Computed values

Experimentally, BeTe (F-43m) has a band gap of 2.8 eV (indirect). DD-r2SCANH with spin-orbit coupling predicts that wurtzite BeTe (P63mc) has a theoretical band gap of 3.0 eV.
AMSET without the carriers' screening of phonons (r2SCAN's bands fitted to HSE06's, with spin-orbit coupling) gives Mo<sub>3</sub>Sb<sub>5</sub>Te<sub>2</sub> (#139) (temperature: 600, bands: hse06, carriers: holes, doping: 19) a hole mobility at 600 K (AMSET) of 34 cm2/V·s, a hole drift mobility along the second-best axis at T = 600 K from AMSET of 29 cm2/V·s, a relative contribution of polar optical phonons to hole scattering in the pure crystal at 600 K of 99 %, a Fröhlich scattering rate for holes in the pristine material at 600 K of 47.7 per ps, a hole mobility at p = 10¹⁹ cm⁻³ and 600 K (AMSET) of 30 cm2/V·s and a p-type conductivity at p = 10¹⁹ cm⁻³ and 600 K (AMSET) of 48 S/cm.
phonons alone in r2SCAN, at 300 K predicts that ZrBeSi (#194) (spin-orbit: if heavy) has a resistivity due to phonon scattering at 300 K, calculated with the r2SCAN functional and any correction for spin-orbit interaction of 14.51 micro-ohm cm and an electron λ<sub>mfp</sub> (300 K, r2SCAN, any SOC correction applied) of 31.4 nm.
r2SCAN+rVV10 predicts that NaVMoO6 (P1) has a magnetic moment per atom of 0.0 μB per atom.